Q: What does rev-vdW-DF2 give for the reaction Ir(Me-amd)(CO)2* → Ir(CO)2* + Me-amd* on Ir(111) precovered with 6.2 CH3 per nm² (1.61 nm² cell, Me-amd: N,N'-dimethylacetamidinate) (remark: this method missed its lab check on clean surfaces' barriers; a lower path may have been missed; the saddle is mainly another motion than the bond's breaking)?
A: The activation barrier relative to the adsorbed reactant is 1.19 eV and the transition-state energy referenced to the vapor-phase reactant is -0.59 eV.

Task: estimate the LAK on r2SCAN geometries result for an O atom (bonded to 1 In, 1 Ga and 1 Zn at 1.82 to 2.06 Å) in amorphous In-Ga-Zn oxide (In:Ga:Zn = 3:2:1) (defect-free, quenched sample 7) (remark: such values missed their lab check; a learned potential made the glass).
Answer: oxygen-17 quadrupolar coupling C_Q 3.42 MHz

Task: estimate the DFT (PBEsol) result for Cu diffusing along the Rh(111)/TiN(111) CSL interface (N termination) (16:13 supercell match, relative rotation 13.9°, with the strain (-0.4% and -0.4%) applied to TiN) (remark: the same calculation in r2SCAN missed its lab check; an idealized interface).
Answer: energy of substitutional Cu relative to the lowest-energy Cu configuration there 0.00 eV and energy of the Cu_Rh–V_Rh pair relative to the most stable Cu state there 0.74 eV

Task: estimate the RPBE//rev-vdW-DF2 result for the reaction HCOOH* → CHOH* + O* on Ru(10-15) precovered with 8.9 CO per nm² (1.35 nm² cell) (remark: the barrier may be too high, as the path starts above the reactants' lowest state; the layer rearranges into a higher form than its reference, and a lower one may exist; the search may have missed a lower arrangement of the layer).
Answer: transition-state energy referenced to the vapor-phase reactant 2.15 eV and transition-state energy relative to that on the clean surface, both referenced to the gas phase 1.80 eV

Q: What does r2SCAN+rVV10 give for a shorted capacitor of polar (Pca21) Hf0.5Zr0.5O2 (111) between Ru(0001) electrodes (6 cation planes thick, ordered alloy, hcp Ru strained to fit the film, abrupt single-domain model, polarization counted from cubic fluorite, polarized from bottom to top, with one added O atom just under cation plane 6 from the bottom (by its place in the cubic fluorite), one per 45 Å², neutral cell, planes counted from the interface that the polarization points away from) (remark: not checked against measurements; the added atom left the layer that it was put in)?
A: The average Bader charge of the cations in cation plane 1 is 2.57 e, the average Bader charge of the cations in cation plane 2 is 2.67 e, the average Bader charge of the cations in cation plane 3 is 2.67 e, the average Bader charge of the cations in cation plane 4 is 2.67 e, the average Bader charge of the cations in cation plane 5 is 2.67 e and the average Bader charge of the cations in cation plane 6 is 2.57 e.

Q: What does HSE06 (relaxed in HSE06) give for a-In-Sn-Zn-O (In:Sn:Zn = 4:1:1) containing an H_i defect (N = 150 atoms, sample 3, EF − E_CBM = 0, with respect to ½H2) (remark: a learned potential made the glass; the activation energy is too high, to judge by measurements on In-Ga-Zn oxides; the highest saddle's energy is only estimated)?
A: The E_f + Em (lowest formation energy, long-range migration barrier), q = +1 is -0.29 eV.

Q: What does LC-ωPBE-D3(BJ)/SMD//B3LYP-D4 give for the aqueous cleavage of the Hf-O bond of Hf(OH)3-OHf(OH)3 (a cluster model of HfO2) by HF (2 further explicit waters, etchant at 1 mol/L, a path on which the metal first binds the new group) (remark: this method missed its lab check; the metal has fewer neighbors than in many solids, so may react far more easily than its film; the metal may hold too few waters; ωB97M-V's barriers on metals are below measured ones; forms with a further bridge, which can be much lower, were left out)?
A: The maximum Gibbs energy rise from the reactants or any minimum to a later transition state at 25 °C is 51.4 kJ/mol and the base-10 logarithm of the per-bond Eyring rate in s⁻¹ at 25 °C and an etchant concentration of 1 mol L⁻¹ is 3.8.

Task: estimate the DD-PBE0 on HSE06 geometries result for the complex formed by substitutional Sn on the Hf site and substitutional Y on the Hf site (SnHf–YHf) in m-hafnium oxide (+1 charge state, S = 1, near-C1 symmetry).
Answer: summed spin population Σρ(Hf) -0.06 electrons, summed spin population Σρ(O) 2.06 electrons, summed spin population Σρ(Sn) -0.01 electrons and summed spin population Σρ(Y) 0.01 electrons

Task: estimate the RPBE ΔSCF on r2SCAN+rVV10 geometries result for a Mo atom (in ClMoO2; bonded to 2 O and Cl, and to 3 Au of the surface) of the adsorbed product of the step MoO2Cl2 → MoO2Cl* + Cl* on bare (111)-oriented gold surface (surface coverage 0.86 nm⁻²) (remark: not checked against measurements; the real surface's full reconstruction is left out; the product may have lower forms; less sure for a transition metal in a compound).
Answer: Mo 3d5/2 CLS (reference: Mo bonded to 2 O and 2 Cl in MoO2Cl2 gas, adsorbate-free surface WF added) -4.42 eV

Q: What does ωB97M-V/SMD//B3LYP-D4 give for the aqueous etch step in which H3PO4 breaks the Si-O bond of the Ti-silicate cluster SiF3-OTi(OH)3 (associative pathway, 3 additional explicit waters, etchant concentration 1 mol/L) (remark: this method missed its lab check; the vibrations don't confirm a saddle; the metal has fewer neighbors than in many solids, so may react far more easily than its film; the metal may hold too few waters; forms with a further bridge, which can be much lower, were left out)?
A: The ΔE‡_elec(gas) contribution to ΔG‡ (25 °C) is -20.7 kJ/mol, the implicit solvation term in ΔG‡ (25 °C) is 73.9 kJ/mol, the zero-point energy contribution to the Gibbs free energy of activation at 25 °C is -4.3 kJ/mol, the thermal enthalpy contribution to the Gibbs free energy of activation at 25 °C is 1.3 kJ/mol and the entropic component of the activation free energy (−TΔS, 25 °C) is -2.6 kJ/mol.

Q: What does rev-vdW-DF2 give for the band of the symmetric C-H stretch of CH3 bonded to Si (3 modes per cell) at the reacting site after the step SiMe3(NMe2) → SiMe3* + NMe2* on bare GaAs(110) (1.4 nm² cell) (remark: the product may have lower forms)?
A: The average length of the stretching bonds is 1.103 angstrom.

Q: What does rev-vdW-DF2 give for an ordered monolayer of the phosphonic acid C11H26NO3P (R-PO(OH)2 → RPO3H* + ½ H2, R = 11-aminoundecyl) on pristine (110) face of RuAl (areal density 3.19 nm⁻², 2-molecule supercell) (remark: this kind of calculation missed its lab check; r2SCAN+rVV10's magnetism here may be an artefact; such changes were mostly too negative)?
A: The work function difference (coated minus uncoated) is -1.75 eV.

Q: What does HISS give for the complex formed by substitutional N on the O site and a Zn vacancy defect (NO–VZn) in wurtzite zinc oxide (net magnetization 1 μB (q = +2), 2 μB (q = +1)) (remark: one charge is never the lowest (negative U); the same atoms are lower as another defect; it has rearranged away from the named sites; this method missed its lab check)?
A: The ε(+1/+2) − Ev is 1.95 eV and the Ec − ε(+1/+2) is 1.51 eV.

Task: estimate the r2SCAN+rVV10 result for the etch step HBr(g) → Br (on 1 Ti) + H (on 1 O), with the surface's Ti-F formed (HBr splitting its H-Br bond, starting over Ti and O) on fluorinated anatase TiO2(001), with 4.7 terminal F per nm² (1.28 nm² cell) (remark: not checked against measurements; a higher saddle may lie on the way; the saddle covers only a later part of the step; the saddle covers only part of the step).
Answer: reverse reaction barrier 0.75 eV

Q: What does harmonic transition-state theory on rev-vdW-DF2 give for the reaction AlH3(N(CH3)3)* → AlH2(N(CH3)3)* + H* on Al/Ni-terminated NiAl(110) precovered with 2.1 PF3 per nm² (lateral cell area: 0.94 nm²) (remark: this method missed its lab check on clean surfaces' barriers; may be too fast, as any rise to the separated fragments isn't counted)?
A: The log₁₀ of the forward rate constant kf (s⁻¹) at 200 °C is 12.0, the log₁₀ of the forward rate constant kf (s⁻¹) at 300 °C is 12.1, the log₁₀ of the forward rate constant kf (s⁻¹) at 400 °C is 12.2 and the log10 of the reactive sticking probability at 300 °C, assuming no blocking by the layer is 0.0.

Task: estimate the r2SCAN on HSE06 geometries result for Ge on Zr's site next to a vacancy of O in monoclinic ZrO2 (P21/c) (charge +1, spin 1/2, on the O site with 3 Zr at a mean 2.09 Å, about C1 symmetry, nucleus: O with 3 Zr at 2.10 to 2.20 Å, 2.45 Å from the atom with the most spin) (remark: this charge is never the stable one; the sign means little, as η is near 1).
Answer: ¹⁷O NQCC 0.30 MHz